Computed values

Formula & Space group & Theory & Result \\
\hline
MoMn4Ru & F-43m & r2SCAN & quadrupole coupling size (Mn) 7.61 MHz; highest NQR line (Mn) 2.03 MHz; field gradient Vzz (Ru) -2.43 ×10²¹ V/m²; field gradient's asymmetry (Ru) 0.86; quadrupole coupling size (Ru) 27.1 MHz; highest NQR line (Ru) 7.33 MHz \\
TiV5W4 & P4/mmm & r2SCAN & states at the Fermi level 0.98 per eV per atom \\
RbGeI2Br & Cm & r2SCAN+rVV10 & field gradient Vzz (Rb) -0.55 ×10²¹ V/m²; field gradient's asymmetry (Rb) 0.51; quadrupole coupling size (Rb) 1.79 MHz; highest NQR line (Rb) 0.931 MHz; field gradient Vzz (Ge) -2.06 ×10²¹ V/m²; field gradient's asymmetry (Ge) 0.06 \\
CdZnTeSe & Cc & r2SCAN+rVV10 & elastic constant (C11) 85.0 GPa; elastic constant (C12) 30.7 GPa; elastic constant (C13) 45.5 GPa; elastic constant (C22) 84.9 GPa; elastic constant (C23) 45.4 GPa; elastic constant (C33) 67.3 GPa \\
LaCoRhP2 & I-4m2 & r2SCAN & mean Bader charge (La) 1.57 e; mean Bader charge (Co) 0.24 e; mean Bader charge (Rh) -0.38 e; mean Bader charge (P) -0.71 e \\
ScTiAl2 & P4/mmm & r2SCAN & mean Bader charge (Sc) 1.19 e; mean Bader charge (Ti) 0.81 e; mean Bader charge (Al) -1.00 e \\
KNb5O13 & Pbcm & r2SCAN shifted to the HSE06 gap & refractive index at 589 nm (along a) 2.25; refractive index at 589 nm (along b) 2.29; refractive index at 589 nm (along c) 2.24 \\
HfNbRh6 & P4/mmm & r2SCAN & plasma frequency 5.51 eV; rms Fermi velocity 5.54 ×10⁵ m/s; resistivity times mean free path 9.65 ×10⁻¹⁶ Ω m²; lowest plasma frequency 5.03 eV; highest plasma frequency 5.74 eV; resistivity times mean free path along best axis 9.09 ×10⁻¹⁶ Ω m² \\
RaLuCuSe3 & Cmcm & r2SCAN+rVV10 & energy above hull 0.0 meV/atom; cohesive energy 4.85 eV/atom; density 7.58 g/cm³; formation energy with spin-orbit coupling -1.768 eV/atom \\
CsK2Cu3P2 & R-3m & r2SCAN+rVV10 & electrons per atom (filled shells, Cs 5p) 6.0; band centre from the valence band top (filled shells, Cs 5p) -9.43 eV; electrons per atom (filled shells, K 3p) 6.0; band centre from the valence band top (filled shells, K 3p) -14.53 eV; electrons per atom (filled shells, Cu 3d) 9.8; band centre from the valence band top (filled shells, Cu 3d) -2.14 eV \\
MnTi2S4 & R3m & r2SCAN & plasma frequency 1.19 eV; rms Fermi velocity 2.00 ×10⁵ m/s; resistivity times mean free path 70.9 ×10⁻¹⁶ Ω m²; lowest plasma frequency 0.18 eV; highest plasma frequency 1.45 eV; resistivity times mean free path along best axis 47.8 ×10⁻¹⁶ Ω m² \\
FrCoO2 & Cmcm & r2SCAN+U & distance to the next valence band of its spin 0.62 eV \\
C34H32Cl4CuN6O2 & P-1 & r2SCAN+rVV10 & magnetisation 0.014 T \\
MnIrZn4 & Cmcm & r2SCAN & formation energy -0.24 eV per atom \\
IrBe2 & Cmcm & r2SCAN & formation energy -0.61 eV per atom \\
C6H6BrCuNO4 & P21/c & r2SCAN+rVV10 & computed least direct gap 1.32 eV \\
Hg2TlBr & Cmcm & r2SCAN+rVV10 & absorption of a small sphere in water (400 to 700 nm) 9.1 μm²/μm³; absorption of a small sphere in water (700 to 1350 nm) 0.59 μm²/μm³ \\
NbRu2Ir & P4/mmm & r2SCAN & mean Bader charge (Nb) 1.47 e; mean Bader charge (Ru) -0.28 e; mean Bader charge (Ir) -0.91 e \\
Sc6AuIn3 & P21/m & r2SCAN & states at Fermi level with spin-orbit coupling 0.55 per eV per atom \\
tetragonal BiOI & P4/nmm & r2SCAN+rVV10 & elastic constant (C11) 110 GPa; elastic constant (C12) 43.2 GPa; elastic constant (C13) 17.1 GPa; elastic constant (C33) 30.8 GPa; elastic constant (C44) 13.5 GPa; elastic constant (C66) 45.4 GPa \\
ScRh4Sn6 & I-42m & r2SCAN & resistivity times mean free path along worst axis 24.2 ×10⁻¹⁶ Ω m² \\
Ca2IrCu2 & C2/c & r2SCAN & electrons per atom (filled shells, Ir 5d) 8.7; band centre from the Fermi level (filled shells, Ir 5d) -2.11 eV; electrons per atom (filled shells, Cu 3d) 9.8; band centre from the Fermi level (filled shells, Cu 3d) -3.16 eV \\
NiPtZn2 & I4/mmm & r2SCAN & mean Bader basin volume (Ni) 11.8 Å³; mean Bader basin volume (Pt) 18.9 Å³; mean Bader basin volume (Zn) 10.6 Å³ \\
BaZnGa & P-6m2 & r2SCAN & electrons per atom (filled shells, Ba 5p) 6.0; band centre from the Fermi level (filled shells, Ba 5p) -13.71 eV; electrons per atom (filled shells, Zn 3d) 10; band centre from the Fermi level (filled shells, Zn 3d) -7.18 eV; electrons per atom (filled shells, Ga 4s) 1.7; band centre from the Fermi level (filled shells, Ga 4s) -5.79 eV \\